Calculated properties

Formula; System; Functional; Remark; Result
cyclo[CH2CH2CH2CH2CH2CH2CH2CH2]/θ-CuAl2(001) (Al-terminated); -; rev-vdW-DF2; -; "change in zero-point energy upon adsorption -0.01 eV; net Bader charge of the adsorbate -0.10 e; work function change upon adsorption at one adsorbate per 1.46 nm² -0.19 eV; largest harmonic frequency of the adsorbed species 2975 cm⁻¹"
zinc-blende Si0.5Ge0.5; V_Ge-V_Si complex, an ordered alloy, charge -3, spin 1/2, about C1 symmetry, nucleus: Ge with 3 Si at 2.43 to 2.45 Å, 3.3 Å from the atom with the most spin; DFT-HSE06; sensitive to the k-mesh; "net spin within the atom's Voronoi cell 0.043 electrons; s-orbital spin population in the atom's PAW sphere 0.012 electrons; p contribution to the site's PAW-sphere spin magnetisation 0.011 electrons; integrated d spin density inside the atomic PAW sphere 0.003 electrons"